DFT results

Task: estimate the r²SCAN-D4/SMD//B3LYP-D4 result for joint attack of aqueous HF and H3O⁺ on cluster-modeled low-k organosilicate (Si(CH3)2(OH)-OSiH3) with Si-O bond rupture (3 further explicit waters, etchant at 1 mol/L, its parts already together, direct path with no adduct) (remark: this method missed its lab check).
Answer: Gibbs energy barrier at 25 °C (largest rise from the reactants or any minimum reached first) 79.8 kJ/mol and log10 of the Eyring rate per bond in s⁻¹ (25 °C, 1 mol/L of preassociated etchant) -1.2

Task: estimate the PBE0-D3(BJ)/SMD//B3LYP-D4 result for the aqueous oxidation of the Ge-Ge bond of GeH2(OH)-GeH3 (a cluster model of germanium) by HO2⁻ (3 further explicit waters, etchant at 1 mol/L, an alternative to the lowest path found, multistep oxidation) (remark: this method missed its lab check; rough, as a constrained structure stands in for a saddle; ωB97M-V's barriers for Ge and SiGe are far above those from measured etch rates).
Answer: Gibbs energy barrier at 25 °C (largest rise from the reactants or any minimum reached first) 79.1 kJ/mol

Task: estimate the ωB97M-V/SMD//B3LYP-D4 result for the aqueous cleavage of the Hf-N bond of Hf(NH2)3-NHHf(NH2)3 (a cluster model of a nitrogen-rich nitride of Hf) by H2O2 (keeping its O-O bond) (3 further explicit waters, etchant at 1 mol/L, a path on which the metal first binds the new group) (remark: this method missed its lab check; rough, as its top isn't a saddle; the metal has fewer neighbors than in many solids, so may react far more easily than its film; the metal may hold too few waters; ωB97M-V's barriers on metals are below measured ones; forms with a further bridge, which can be much lower, were left out).
Answer: Gibbs energy barrier at 25 °C (largest rise from the reactants or any minimum reached first, even off the path) 49.8 kJ/mol and log10 of the Eyring rate per bond in s⁻¹ (25 °C, 1 mol/L of etchant) 4.1

Task: estimate the ωB97M-V/C-PCM//B3LYP-D4 result for HF-mediated Ge–Si bond scission in the SiGe model cluster Ge(SiH3)3-SiH3 in water (3 further explicit waters, etchant at 1 mol/L, direct path with no adduct) (remark: this method missed its lab check; ωB97M-V's barriers for Ge and SiGe are far above those from measured etch rates).
Answer: Gibbs energy barrier at 25 °C (largest rise from the reactants or any minimum reached first) 216.8 kJ/mol and log10 of the Eyring rate per bond in s⁻¹ (25 °C, 1 mol/L of etchant) -25.2

Q: What does LC-ωPBE-D3(BJ)/SMD//B3LYP-D4 give for the aqueous cleavage of the Zn-O bond of Zn(OH)(H2O)2-OSn(OH)3 (a cluster model of an oxide of In, Ga, Zn or Sn, such as IGZO or ITO) by HF (3 further explicit waters, etchant at 1 mol/L, a path on which the metal first binds the new group) (remark: this method missed its lab check; the metal has fewer neighbors than in many solids, so may react far more easily than its film; the metal may hold too few waters; ωB97M-V's barriers on metals are below measured ones; forms with a further bridge, which can be much lower, were left out)?
A: The Gibbs energy barrier at 25 °C (largest rise from the reactants or any minimum reached first) is 44.4 kJ/mol and the log10 of the Eyring rate per bond in s⁻¹ (25 °C, 1 mol/L of etchant) is 5.0.

Q: What does r²SCAN-D4/SMD//B3LYP-D4 give for the cleavage of the Ge-H bond in GeH(GeH3)2-H (Ge cluster model) by aqueous OH⁻ (2 further explicit waters, etchant at 1 mol/L, an alternative to the lowest path found, direct path with no adduct) (remark: this method missed its lab check; ωB97M-V's barriers for Ge and SiGe are far above those from measured etch rates)?
A: The Gibbs energy barrier at 25 °C (largest rise from the reactants or any minimum reached first) is 109.6 kJ/mol.

Q: What does PBE0-D3(BJ)/SMD//B3LYP-D4 give for the aqueous cleavage of the Si-C bond of Si(OSiH3)2(OH)-CH3 (a cluster model of a low-k organosilicate) by HF (3 further explicit waters, etchant at 1 mol/L, an alternative to the lowest path found, associative path) (remark: this method missed its lab check)?
A: The Gibbs energy barrier at 25 °C (largest rise from the reactants or any minimum reached first) is 172.5 kJ/mol.

Q: What does PBE0-D3(BJ)/SMD//B3LYP-D4 give for HF-mediated Nb–O bond scission in the Nb2O5 model cluster NbO(OH)2-ONbO(OH)2 in water (3 further explicit waters, etchant at 1 mol/L, a path on which the metal first binds the new group) (remark: this method missed its lab check; a lower path may exist; the metal has fewer neighbors than in many solids, so may react far more easily than its film; the metal may hold too few waters; ωB97M-V's barriers on metals are below measured ones; forms with a further bridge, which can be much lower, were left out)?
A: The Gibbs energy barrier at 25 °C (largest rise from the reactants or any minimum reached first, even off the path) is 69.1 kJ/mol and the log10 of the Eyring rate per bond in s⁻¹ (25 °C, 1 mol/L of etchant) is 0.7.

Task: estimate the LC-ωPBE-D3(BJ)/SMD//B3LYP-D4 result for the aqueous oxidation of the Si-H bond of Si(NH2)3-H (a cluster model of hydrogen-rich nitride or polysilazane) by H2O2 (3 further explicit waters, etchant at 1 mol/L, multistep oxidation) (remark: this method missed its lab check; probably overstates the barrier, as another protonated group would leave first).
Answer: Gibbs energy barrier at 25 °C (largest rise from the reactants or any minimum reached first) 70.0 kJ/mol and log10 of the Eyring rate per bond in s⁻¹ (25 °C, 1 mol/L of etchant) 0.5

Q: What does ωB97M-V/SMD//B3LYP-D4 give for combined attack by HF(aq) and H3O⁺(aq) on the SiON model cluster SiF3-OSi(NH2)3 with rupture of the Si–O bond (3 further explicit waters, etchant at 1 mol/L, its parts already together, associative path) (remark: this method missed its lab check)?
A: The Gibbs energy barrier at 25 °C (largest rise from the reactants or any minimum reached first) is 42.6 kJ/mol and the log10 of the Eyring rate per bond in s⁻¹ (25 °C, 1 mol/L of preassociated etchant) is 5.3.

Q: What does ωB97M-V/SMD//B3LYP-D4 give for the aqueous cleavage of the Hf-O bond of Hf(OH)3-OZr(OH)3 (a cluster model of doped or mixed HfO2) by HF with H3O⁺ (3 further explicit waters, etchant at 1 mol/L, its parts already together, a path on which the metal first binds the new group) (remark: this method missed its lab check; another path, with a much lower barrier, may be taken instead; the metal has fewer neighbors than in many solids, so may react far more easily than its film; the metal may hold too few waters; ωB97M-V's barriers on metals are below measured ones; forms with a further bridge, which can be much lower, were left out)?
A: The Gibbs energy barrier at 25 °C (largest rise from the reactants or any minimum reached first) is 70.4 kJ/mol and the log10 of the Eyring rate per bond in s⁻¹ (25 °C, 1 mol/L of preassociated etchant) is 0.5.

Q: What does LC-ωPBE-D3(BJ)/SMD//B3LYP-D4 give for H3PO4-mediated Si–N bond scission in the SiCN model cluster Si(OH)3-N(CH3)2 in water (3 further explicit waters, etchant at 1 mol/L, associative path) (remark: this method missed its lab check; ωB97M-V's Si-N barriers are far below those from measured etch rates)?
A: The Gibbs energy barrier at 25 °C (largest rise from the reactants or any minimum reached first) is 32.9 kJ/mol and the log10 of the Eyring rate per bond in s⁻¹ (25 °C, 1 mol/L of etchant) is 7.0.

Q: What does LC-ωPBE-D3(BJ)/SMD//B3LYP-D4 give for the Si–N bond-breaking reaction between HF2⁻ and Si(NH2)2-NH in the Si3N4 model ring Si(NH2)2NH(SiH2NH)2 under aqueous conditions (3 further explicit waters, etchant at 1 mol/L, associative path) (remark: this method missed its lab check; ωB97M-V's Si-N barriers are far below those from measured etch rates)?
A: The Gibbs energy barrier at 25 °C (largest rise from the reactants or any minimum reached first) is 45.2 kJ/mol and the log10 of the Eyring rate per bond in s⁻¹ (25 °C, 1 mol/L of etchant) is 4.9.

Q: What does ωB97M-V/SMD//B3LYP-D4 give for the cleavage of the Si–Ge bond by aqueous F⁻ in the Si(GeH3)(OH)2-GeH3 cluster model of SiGe (3 further explicit waters, etchant at 1 mol/L, associative path) (remark: this method missed its lab check; ωB97M-V's barriers for Ge and SiGe are far above those from measured etch rates)?
A: The Gibbs energy barrier at 25 °C (largest rise from the reactants or any minimum reached first) is 41.2 kJ/mol, the log10 of the Eyring rate per bond in s⁻¹ (25 °C, 1 mol/L of etchant) is 5.6 and the log10 of the second-order Eyring rate constant per bond in L mol⁻¹ s⁻¹ (25 °C, dilute limit) is 5.6.

Task: estimate the LC-ωPBE-D3(BJ)/SMD//B3LYP-D4 result for Ge–O bond cleavage by aqueous F⁻ in Ge(OH)2F-OSiH3 (a cluster model of SiGe oxide) (3 further explicit waters, etchant at 1 mol/L, associative path) (remark: this method missed its lab check).
Answer: Gibbs energy barrier at 25 °C (largest rise from the reactants or any minimum reached first) 55.0 kJ/mol and log10 of the Eyring rate per bond in s⁻¹ (25 °C, 1 mol/L of etchant) 3.2

Task: estimate the ωB97M-V/SMD//B3LYP-D4 result for the aqueous cleavage of the Si-H bond of Si(OSiH3)3-H (a cluster model of silicon's native oxide) by NH3 (3 further explicit waters, etchant at 1 mol/L, associative path) (remark: this method missed its lab check).
Answer: Gibbs energy barrier at 25 °C (largest rise from the reactants or any minimum reached first) 133.0 kJ/mol, log10 of the Eyring rate per bond in s⁻¹ (25 °C, 1 mol/L of etchant) -10.5 and log10 of the second-order Eyring rate constant per bond in L mol⁻¹ s⁻¹ (25 °C, dilute limit) -10.5

Q: What does PBE0-D3(BJ)/SMD//B3LYP-D4 give for Ge–H bond oxidation in Ge(GeH3)2F-H (germanium cluster model) by aqueous H2O2 (3 further explicit waters, etchant at 1 mol/L, multistep oxidation) (remark: this method missed its lab check; ωB97M-V's barriers for Ge and SiGe are far above those from measured etch rates)?
A: The Gibbs energy barrier at 25 °C (largest rise from the reactants or any minimum reached first) is 132.5 kJ/mol and the log10 of the Eyring rate per bond in s⁻¹ (25 °C, 1 mol/L of etchant) is -10.4.

Q: What does ωB97M-V/SMD//B3LYP-D4 give for OH⁻ attack on SiH2(OSiH3)–OSiH3 (molecular model of HSQ) in water with cleavage of the Si–O bond (3 further explicit waters, etchant at 1 mol/L, associative path) (remark: this method missed its lab check)?
A: The Gibbs energy barrier at 25 °C (largest rise from the reactants or any minimum reached first) is 40.1 kJ/mol, the log10 of the Eyring rate per bond in s⁻¹ (25 °C, 1 mol/L of etchant) is 5.8 and the log10 of the second-order Eyring rate constant per bond in L mol⁻¹ s⁻¹ (25 °C, dilute limit) is 5.8.

Task: estimate the r²SCAN-D4/SMD//B3LYP-D4 result for the ethylenediamine-assisted hydrolysis of the Si–Si bond in the silicon cluster model Si(SiH3)(OH)2-SiH3 in aqueous solution (3 further explicit waters, etchant at 1 mol/L, an alternative to the lowest path found, associative path) (remark: this method missed its lab check).
Answer: Gibbs energy barrier at 25 °C (largest rise from the reactants or any minimum reached first) 53.6 kJ/mol

Task: estimate the LC-ωPBE-D3(BJ)/SMD//B3LYP-D4 result for Si-N bond breaking by H2O (H3PO4-assisted, aqueous, Si3N4 cluster model Si(NHSiH3)3-NH2) (3 further explicit waters, etchant at 1 mol/L, an alternative to the lowest path found, associative path) (remark: this method missed its lab check; ωB97M-V's Si-N barriers are far below those from measured etch rates).
Answer: Gibbs energy barrier at 25 °C (largest rise from the reactants or any minimum reached first) 66.7 kJ/mol

Task: estimate the PBE0-D3(BJ)/SMD//B3LYP-D4 result for splitting of Si(CH3)(OH)2–OH (a cluster mimicking low-k organosilica) at the Si–O bond by F⁻ in water (3 further explicit waters, etchant at 1 mol/L, associative path) (remark: this method missed its lab check).
Answer: Gibbs energy barrier at 25 °C (largest rise from the reactants or any minimum reached first) 84.5 kJ/mol and log10 of the Eyring rate per bond in s⁻¹ (25 °C, 1 mol/L of etchant) -2.0

Task: estimate the LC-ωPBE-D3(BJ)/SMD//B3LYP-D4 result for H3O⁺-assisted hydrolysis of Sn(OH)3–OSn(OH)3 (a cluster mimicking SnO2) at the Sn–O bond in water (6 further explicit waters, etchant at 1 mol/L, hydrolysis) (remark: this method missed its lab check; the metal has fewer neighbors than in many solids, so may react far more easily than its film; the metal may hold too few waters; ωB97M-V's barriers on metals are below measured ones; forms with a further bridge, which can be much lower, were left out).
Answer: Gibbs energy barrier at 25 °C (largest rise from the reactants or any minimum reached first) 43.0 kJ/mol and log10 of the Eyring rate per bond in s⁻¹ (25 °C, 1 mol/L of etchant) 5.3

Q: What does PBE0-D3(BJ)/SMD//B3LYP-D4 give for the aqueous cleavage of the Si-N bond of Si(SiH3)(NH2)2-NHSiH3 (a cluster model of silicon-rich nitride) by H3PO4 (3 further explicit waters, etchant at 1 mol/L, an alternative to the lowest path found, associative path) (remark: this method missed its lab check; rough, as a constrained structure stands in for a saddle; ωB97M-V's Si-N barriers are far below those from measured etch rates)?
A: The Gibbs energy barrier at 25 °C (largest rise from the reactants or any minimum reached first) is 59.4 kJ/mol.

Task: estimate the ωB97M-V/C-PCM//B3LYP-D4 result for Ge–Ge bond scission in the Ge model cluster GeH(GeH3)(OH)–GeH3 by F⁻(aq) (3 further explicit waters, etchant at 1 mol/L, direct path with no adduct) (remark: this method missed its lab check; ωB97M-V's barriers for Ge and SiGe are far above those from measured etch rates).
Answer: Gibbs energy barrier at 25 °C (largest rise from the reactants or any minimum reached first) 115.1 kJ/mol and log10 of the Eyring rate per bond in s⁻¹ (25 °C, 1 mol/L of etchant) -7.4

Task: estimate the PBE0-D3(BJ)/SMD//B3LYP-D4 result for the breaking of the Si-Ge bond in a cluster model of SiGe, SiH2(OH)-Ge(GeH3)3, on reaction with OH⁻ in the aqueous phase (3 further explicit waters, etchant at 1 mol/L, associative path) (remark: this method missed its lab check; ωB97M-V's barriers for Ge and SiGe are far above those from measured etch rates).
Answer: Gibbs energy barrier at 25 °C (largest rise from the reactants or any minimum reached first) 59.2 kJ/mol and log10 of the Eyring rate per bond in s⁻¹ (25 °C, 1 mol/L of etchant) 2.4

Q: What does ωB97M-V/C-PCM//B3LYP-D4 give for the reaction of Zr(OH)2F–OZr(OH)3 (model compound for ZrO2) with HF and the H3O⁺ ion that cleaves the Zr–O linkage in water (3 further explicit waters, etchant at 1 mol/L, its parts already together, an alternative to the lowest path found, a path on which the metal first binds the new group) (remark: this method missed its lab check; the metal has fewer neighbors than in many solids, so may react far more easily than its film; the metal may hold too few waters; ωB97M-V's barriers on metals are below measured ones; forms with a further bridge, which can be much lower, were left out)?
A: The Gibbs energy barrier at 25 °C (largest rise from the reactants or any minimum reached first) is 73.8 kJ/mol.

Q: What does PBE0-D3(BJ)/SMD//B3LYP-D4 give for the aqueous cleavage of the Si-C bond of Si(OH)3-C≡CH (a cluster model of a low-k film, as made or after a plasma) by acid hydrolysis with H3O⁺ (3 further explicit waters, etchant at 1 mol/L, associative path) (remark: this method missed its lab check; probably too high, as the hydronium must stay beside the bond)?
A: The Gibbs energy barrier at 25 °C (largest rise from the reactants or any minimum reached first) is 143.5 kJ/mol and the log10 of the Eyring rate per bond in s⁻¹ (25 °C, 1 mol/L of etchant) is -12.3.

Task: estimate the PBE0-D3(BJ)/SMD//B3LYP-D4 result for the HF-aided reaction of liquid water with SiH2(SiH3)-Cl (a cluster model of silicon after a halogen etch) that breaks the Si-Cl bond (3 further explicit waters, etchant at 1 mol/L, associative path) (remark: this method missed its lab check; rough, as its top isn't a saddle).
Answer: Gibbs energy barrier at 25 °C (largest rise from the reactants or any minimum reached first) 37.1 kJ/mol and log10 of the Eyring rate per bond in s⁻¹ (25 °C, 1 mol/L of etchant) 6.3

Q: What does PBE0-D3(BJ)/SMD//B3LYP-D4 give for B–O bond cleavage in BF2-OSi(OH)3 (a borosilicate glass cluster model) by H3PO4 in aqueous solution (3 further explicit waters, etchant at 1 mol/L, an alternative to the lowest path found, associative path) (remark: this method missed its lab check; rough, as a constrained structure stands in for a saddle)?
A: The Gibbs energy barrier at 25 °C (largest rise from the reactants or any minimum reached first) is 73.4 kJ/mol.

Q: What does PBE0-D3(BJ)/SMD//B3LYP-D4 give for acid hydrolysis of the Si–O bond in Si(OH)3-OTi(OH)3 (titanium silicate cluster model) with H3O⁺ in aqueous solution (3 further explicit waters, etchant at 1 mol/L, associative path) (remark: this method missed its lab check; the metal has fewer neighbors than in many solids, so may react far more easily than its film; the metal may hold too few waters; forms with a further bridge, which can be much lower, were left out)?
A: The Gibbs energy barrier at 25 °C (largest rise from the reactants or any minimum reached first) is 72.3 kJ/mol and the log10 of the Eyring rate per bond in s⁻¹ (25 °C, 1 mol/L of etchant) is 0.1.

Q: What does ωB97M-V/SMD//B3LYP-D4 give for the cleavage of the Si-N bond in Si(OH)3-NH2 (a Si3N4 model cluster) by aqueous F⁻ (2 further explicit waters, etchant at 1 mol/L, an alternative to the lowest path found, associative path) (remark: this method missed its lab check; ωB97M-V's Si-N barriers are far below those from measured etch rates)?
A: The Gibbs energy barrier at 25 °C (largest rise from the reactants or any minimum reached first) is 35.4 kJ/mol.

Q: What does LC-ωPBE-D3(BJ)/SMD//B3LYP-D4 give for the aqueous cleavage of the Si-N bond of Si(NH2)2F-NHSiH3 (a cluster model of silicon nitride) by acid hydrolysis with H3O⁺ (3 further explicit waters, etchant at 1 mol/L, associative path) (remark: this method missed its lab check; probably overstates the barrier, as another protonated group would leave first; ωB97M-V's Si-N barriers are far below those from measured etch rates)?
A: The Gibbs energy barrier at 25 °C (largest rise from the reactants or any minimum reached first) is 31.5 kJ/mol and the log10 of the Eyring rate per bond in s⁻¹ (25 °C, 1 mol/L of etchant) is 7.3.